Simulation summary

- solid C4ClF10Sb (SMILES FC(F)(F)[C](F)(F)[Sb]([Cl])[C](F)(F)C(F)(F)F), molecular crystal, space group P21/c, 4 formula units per primitive cell: PBE0-D4//rev-vdW-DF2 (remark: the same calculation in rev-vdW-DF2 missed its lab check on differences between like compounds; melting and decomposition are ignored; the crystal's bond lengths may be wrong, to judge by measurements) log₁₀[p_vap(-50 °C)/Pa] 2.5, log₁₀[p_vap(0 °C)/Pa] 5.1, log₁₀[p_vap(25 °C)/Pa] 6.1, log₁₀[p_vap(50 °C)/Pa] 6.9, equilibrium sublimation temperature at p = 1 Torr 218 K
- solid Ti(C6H10NO2)2(OtBu)2 (C6H10NO2 has SMILES CC([O-])=CC(=O)N(C)C), crystal of discrete molecules packed in C2/c, 2 f.u. in the primitive cell: rev-vdW-DF2 (remark: this method missed its lab check on differences between like compounds; melting and decomposition are ignored; this method overstates metal-organics' vapor pressures, on average over tenfold; this functional's sublimation energies depend on the pseudopotentials) log₁₀[p_vap(25 °C)/Pa] -5.8, log₁₀[p_vap(100 °C)/Pa] -0.6, log₁₀[p_vap(150 °C)/Pa] 1.9, log₁₀[p_vap(200 °C)/Pa] 3.8, equilibrium sublimation temperature at p = 1 Torr 429 K